ZrO$_{2}$:Y,Ge (antipolar Pbca, Y = 6.25% of cations, Ge = 3.12% of cations, compensating V_O = 1.56% of O sites), relaxed lattice parameters and positions (zero stress), one Zr$_{29}$Y$_{2}$GeO$_{63}$ SQS, no configurational averaging by r2SCAN+rVV10 (remark: not checked against measurements) -> energy relative to the polar Pca21 phase -8.0 meV per formula unit
La-doped wurtzite Al$_{0.75}$Sc$_{0.25}$N with La on 16.7% of cation sites, (0001)-oriented film at -2% biaxial strain, single Al$_{28}$Sc$_{12}$La$_{8}$N$_{48}$ special quasirandom structure by DFT (LDA) (remark: the same calculation in r2SCAN+rVV10 missed its lab check) -> optical permittivity perpendicular to c 6.27, optical permittivity along c 6.39
Al$_{2}$O$_{3}$ (amorphous), one N2 molecule, bottleneck of one cell, ring atoms: 5 Al and 5 O, center to nearest atom of unperturbed glass: 0.79 Å, shortest contact: 2.18 Å for N–Al by r2SCAN on r2SCAN+rVV10 geometries (remark: not checked against measurements; a learned potential made the glass; bonds of the glass change; for the intact gas, which may also react with the glass; a lower path may be missing) -> barrier to permeation (highest point of the easiest path through the glass, relative to the free gas) 5.54 eV, barrier to diffusion (highest point of the easiest path through the glass, relative to the lowest site) 4.29 eV
electron-impact ion-pair formation from gas-phase GaHF$_{2}$ giving GaHF⁺ and F⁻ by B2GP-PLYP-D3(BJ)//ωB97X-D3(BJ) (remark: not checked against measurements) -> thermochemical threshold energy at 0 K 10.01 eV
(111) face of bare silver, ordered monolayer of the thiol C8H18S (R-SH → RS* + ½ H2, R = octyl), grafting density 5.56 molecules/nm², 2 per simulation cell by rev-vdW-DF2 (remark: without the metal adatoms that real thiolates bind) -> number of gauche bonds in the tails 0 per cell, mean number of bonds to the surface 2.5 per molecule, mean bond length from the molecule's S to the surface's Ag 2.55 Å
aqueous-phase Ge–Si bond scission in the SiGe cluster model GeH$_{2}$(SiH$_{3}$)-SiH$_{3}$ by HF in the presence of HCl, 1 M pre-complexed etchant, +3 explicit H2O, direct reaction, no adduct formed by r2SCAN-D4/SMD//B3LYP-D4 (remark: this method missed its lab check; the change with temperature is unreliable; ωB97M-V's barriers for Ge and SiGe are far above those from measured etch rates) -> log10 of the Eyring rate per bond in s⁻¹ (80 °C, 1 mol/L of preassociated etchant) -12.5
IGZO (InGaZnO$_{4}$) in P2/m, F–F complex (F$_\text{O}$–F$_\text{i}$), cation-ordered phase, lowest-total-energy configuration at each defect charge by HSEsol (remark: the supercell may bias an open shell's anisotropy; not checked against measurements) -> lowest principal value of the elastic dipole (positive if it expands the crystal) (charge +1, Fermi level at the valence band top) 11.8 eV, middle principal value of the elastic dipole (positive if it expands the crystal) (charge +1, Fermi level at the valence band top) 14.3 eV, highest principal value of the elastic dipole (positive if it expands the crystal) (charge +1, Fermi level at the valence band top) 17.0 eV
β-Si3N4(0001) with 6.0 NH2 and 6.0 NH per nm², reaction Hf-N-H* + TaCl5 → Hf-N-TaCl4* + HCl (next cycle's ligand exchange; following N-H* + HfCl4 → N-HfCl3* + HCl and then N-HfCl3* + NH3 → N-HfCl2(NH2)* + HCl and then N-HfCl2(NH2)* + NH3 → N-HfCl(NH2)2* + HCl and then N-HfCl(NH2)2* + NH3 → N-Hf(NH2)3* + HCl; the grafted Hf is bonded to one N and two NH2 of the surface), 1.50 nm² cell by r2SCAN+rVV10 -> length of the new Ta-N bond in the product 1.83 Å